Simulation summary

With DFT (PBEsol), we obtain for a (0001)-oriented hcp silver surface in P63/mmc (d_slab = 11.7 Å) an avg. NN distance rNN of 2.858 Å, a z_max − z_min of the slab's atomic positions of 9.316 Å and a min. internuclear distance of 2.857 Å.

Calculations on a (0001)-oriented Cu3Sn surface in P63/mmc (d_slab = 4.3 Å) with DFT (PBEsol) yield an avg. NN distance rNN of 2.590 Å, a z_max − z_min of the slab's atomic positions of 2.459 Å and a min. internuclear distance of 2.535 Å.